First-principles data

Li2RaSiS4 in I-42m, (100) surface, 9.9 Å film; r2SCAN; ionization energy: 6.06 eV